{"compound": "orthorhombic KCaTa2O6", "space_group": "Pmn21, no. 31", "method": "r2SCAN meta-GGA", "volume [Å³ per atom]": 13}
{"compound": "tetragonal BaSr2GaO4F", "space_group": "I4/mcm, no. 140", "method": "r2SCAN meta-GGA", "bulk modulus [GPa]": 96}